Formula	Symmetry	System	Functional	Result
Sb₂Te₃	Pnma, No. 62	(100) slab	r2SCAN+rVV10	γ_surf 0.20 J/m^2
SrSiN₂	P2₁/c, No. 14	-	DFT (r2SCAN)	total magnetic moment per atom 0.00 μ_B/atom